According to r2SCAN+rVV10, Mg3HgCd2Sb12 [C2] (temperature: 300) has a phonon thermal conductivity κph in the direction where it is highest, from the Boltzmann equation with r2SCAN at room temperature of 1.25 W m-1 K-1, an isotropic average of the lattice thermal conductivity tensor at room temperature without isotopic disorder (phonon Boltzmann equation, r2SCAN meta-GGA) of 1.05 W m-1 K-1, a four-phonon scattering fraction for heat-carrying modes at room temperature from the Boltzmann transport equation with r2SCAN of 20.5 %, a κ-weighted median phonon MFP (r2SCAN, BTE, 300 K) of 29.2 nm, a lattice contribution to the thermal conductivity along a at room temperature (Boltzmann transport, r2SCAN functional) of 0.88 W m-1 K-1 and a component of the lattice thermal conductivity tensor along b at room temperature (DFT-r2SCAN, BTE) of 1.09 W m-1 K-1. According to r2SCAN+U, TbBiV2W2O12 [P21] has a density of 7.87 g/cm³ and a formation energy with respect to competing phases of 39 meV per atom. According to r2SCAN+rVV10, WTe3O9 [P1] has a formation energy per atom of -1.46 eV atom⁻¹. At the DFT-PBEsol level, Mg4RhCu6P6 [Im-3m] shows a density of 5.46 g/cm³, a formation energy with respect to competing phases of 82 meV per atom and a N(EF) of 0.30 per eV per atom. According to PBEsol, with HSE06's band energies, ZnBe3Se4 [Pmm2] (carriers: holes) has a μh (best axis, full matrix elements) of 220 cm²/Vs, a product of the hole mobility and the 3/2 power of the relative DOS effective mass of 62 cm²/Vs, a hole momentum relaxation time of 41 fs, an absolute value of the Seebeck coefficient S at p = 10¹⁸ cm⁻³ (p-type, same model) of 400 uV/K, a ρ_acoustic/ρ_total for holes, to the nearest 5% of 10 % and a density of states effective mass m*d of holes from HSE06 bands of 0.62 m_0. According to DFT (r2SCAN), KNaSb2O6 [R-3] has a formation energy per atom of -1.78 eV atom⁻¹. According to r2SCAN+U, BiMnSnO5 [Pbam] (temperature: 300) (remark: without scattering by spins) has a phonon thermal conductivity κph in the direction where it is highest, from the Boltzmann equation with r2SCAN+U at room temperature of 3.09 W m-1 K-1, an average κL at room temperature without isotope scattering (r2SCAN+U, phonon BTE) of 2.75 W m-1 K-1, an a-axis lattice thermal conductivity κ_lat at room temperature (r2SCAN+U, phonon BTE) of 2.21 W m-1 K-1, a κ_lat,b (300 K, BTE, r²SCAN+U) of 3.09 W m-1 K-1 and a lattice thermal conductivity along the c axis at room temperature (BTE, r2SCAN+U) of 2.85 W m-1 K-1. At the DFT (r2SCAN) level, ScAl(BO3)2 [R-3] (temperature: 300, grain: 20) shows a κL along c at room temperature (r2SCAN-BTE) of 19.28 W m-1 K-1.